First-principles data

Crystal	Symmetry	System	Functional	Result	experimental value
lithium phosphorodifluoridate	C2/m	-	r2SCAN	net magnetic moment μ 0.00 μ_B/atom	-
CeOs₂Si₂	I4/mmm	no spin	r2SCAN	enthalpy of formation -0.76 eV/atom	-
Li2NbF6	P-31m	-	r2SCAN	computed direct band gap 0.72 eV	-
Cs₂TaBr₆	I4/mmm	-	r2SCAN+rVV10	cell volume per atom 34.0 Å³/atom	-
LiVH₂	P4/mmm	no spin	r2SCAN	computed energy gap 0.00 eV	-
KAs₄O₆Br	P6/mmm	-	PBE	ρ 3.71 g/cm^3; formation energy with respect to competing phases -18 meV atom⁻¹; cohesive energy per atom 4.05 eV/atom	-
Ag₃F₈	P2₁/c	-	HSE06	computed direct band gap 2.49 eV	-
CsAcO₂	R3̄m	-	r2SCAN+rVV10	enthalpy of formation -2.80 eV/atom	-
gadolinium oxide fluoride	Cmcm	-	r2SCAN	ρ 6.54 g/cm^3; formation energy with respect to competing phases 137 meV atom⁻¹; cohesive energy per atom 6.55 eV/atom	GdOF (phase not stated): density 7.67 g/cm³
Cs₆AuSbPo	P6̄	-	r2SCAN+rVV10	ρ 4.77 g/cm^3; cohesive energy per atom 2.21 eV/atom	-
half-Heusler ScPtBi	-	-	r2SCAN	enthalpy of formation -1.06 eV/atom	-
SbAs₇	P1	-	r2SCAN	enthalpy of formation 0.04 eV/atom	-
Y₂SiIBr	P3m1	-	r2SCAN	ρ 4.31 g/cm^3; formation energy with respect to competing phases 3 meV atom⁻¹; cohesive energy per atom 4.58 eV/atom	-
PaCl₃F₂	C2/m	-	r2SCAN+rVV10	enthalpy of formation -2.86 eV/atom	-
AgZn2InTe4	I-42m	-	r2SCAN	ρ 5.74 g/cm^3; formation energy with respect to competing phases 11 meV atom⁻¹; cohesive energy per atom 2.62 eV/atom	-
α-sodium metathioantimonite	-	-	r2SCAN+rVV10	net magnetic moment μ 0.00 μ_B/atom	-